DFT results

the reaction CH2CHC(O)CHCCHC* + O* → CHCHC(O)CHCCHC* + OH* on Ru(0001) by r²SCAN+rVV10//rev-vdW-DF2 (remark: not checked against measurements) → reaction energy (each species adsorbed separately) 0.51 eV
CHCHCHCHC* dissociation into CHCHC* and C₂H₂* on Mo(321) by optB88-vdW//rev-vdW-DF2 (remark: not checked against measurements) → reaction energy (each species adsorbed separately) -0.61 eV